Calculated properties

With DFT-PBE, we obtain for YNi9Ga4 (I4/mcm) a formation energy of -0.4 eV per atom.
With DFT-PBE, we obtain for BaCaCd₂O₄ (barium calcium cadmium oxide) (P4/mmm, tetragonal) a formation energy of -1.7 eV per atom.